DFT results

Q: What does GGA-PBE give for LaAl2Ge2 (P-3m1)?
A: The DOS within ~0.4 eV of EF is 0.367 states/eV per atom.

Q: What does GGA-PBEsol give for Co2LiCuO8 (Immm)?
A: The DOS within ~0.4 eV of EF is 0.676 states/eV per atom, the spin polarization near the Fermi level is -28.41 %, the maximum spin magnetic moment on a single atom is 0.867 Bohr magnetons and the alloy formation enthalpy from the Cmmm parent compounds CoCuO4 and CoLiO4 is -47.77 meV per atom.